r2SCAN+U run on CaLa₂Cu₂O₆ (I4/mmm) finished: density = 6.37 g/cm³, energy above competing phases = 11 meV/atom
r²SCAN run on PaSc₃Pd₁₂ (Im3̄m) finished: density = 10.60 g/cm³, energy above competing phases = -35 meV/atom, cohesive energy = 5.14 eV/atom, states at Fermi level = 0.14 per eV per atom
r2SCAN+rVV10 run on Rb₃In₂Bi₃ (Cmcm) finished: density = 6.05 g/cm³, energy above competing phases = 14 meV/atom, cohesive energy = 2.36 eV/atom, states at Fermi level = 0.06 per eV per atom
r²SCAN run on YPaO₄ (I4₁/amd) finished: density = 8.26 g/cm³, cohesive energy = 7.66 eV/atom
r²SCAN run on orthorhombic TmVO₃ finished: density = 8.17 g/cm³, energy above competing phases = -27 meV/atom
r2SCAN+rVV10 run on Cd₄TeSe₃ (Pmm2) finished: density = 5.66 g/cm³, energy above competing phases = 8 meV/atom, cohesive energy = 2.66 eV/atom
r²SCAN run on Sr₄V₄O₁₁ (Cmmm) finished: density = 5.29 g/cm³, energy above competing phases = 17 meV/atom, cohesive energy = 5.96 eV/atom, states at Fermi level = 0.17 per eV per atom
r2SCAN+rVV10 run on Si₂Se (Cmcm) finished: density = 3.27 g/cm³, energy above competing phases = 53 meV/atom, cohesive energy = 4.31 eV/atom